According to derived from the RPA on formation and cohesion (on PBEsol's orbitals), rock-salt MgS (Fm$\bar{3}$m) has a random-phase approximation (RPA) formation energy E$_f$ normalized per S atom of -3.43 eV.
According to derived from the RPA on formation and cohesion (on PBEsol's orbitals), Zn$_2$SiS$_4$ (I$\bar{4}$2m) has a random-phase approximation (RPA) formation energy E$_f$ normalized per S atom of -1.57 eV.
According to derived from the RPA on formation and cohesion (on PBEsol's orbitals), Ag$_3$NbS$_4$ (P$\bar{4}$3m) has a random-phase approximation (RPA) formation energy E$_f$ normalized per S atom of -0.92 eV.
According to derived from the RPA on formation and cohesion (on PBEsol's orbitals), Cu$_2$SeS$_3$ (Pm) has a random-phase approximation (RPA) formation energy E$_f$ normalized per S atom of -0.29 eV.
At the derived from the RPA on formation and cohesion (on PBEsol's orbitals) level, Sn3S13 (Cm) shows a random-phase approximation (RPA) formation energy E$_f$ normalized per S atom of -0.31 eV.
At the derived from the RPA on formation and cohesion (on PBEsol's orbitals) level, MgBe2Nb2S6 (Pm) shows a random-phase approximation (RPA) formation energy E$_f$ normalized per S atom of -2.46 eV.